DFT results

According to r2SCAN, a random alloy of Al0.25Sc0.75B2 (P6/mmm) has a formation enthalpy of -0.7 eV/atom.

According to r2SCAN, a neutral missing iron atom in cubic ScTiFe₄ (F4̄3m) (iron chemical potential at its upper limit) has an E_f of 2.8 eV.